Computed values

Within HSE06, N on O's site next to N on O's site in cubic Sc2O3 [Ia-3] (in its lowest form at each charge) (remark: the supercell may bias an open shell's anisotropy; it may have changed its form; not checked against measurements) is found to have a charge transition level ε(+3/+2) relative to the VBM at +2% biaxial strain in the (001) plane, most favorable defect orientation of 1.783 eV.